Q: What does SOGGA give for TiZn₂Si (space group P4/mmm)?
A: The B0 is 136 GPa.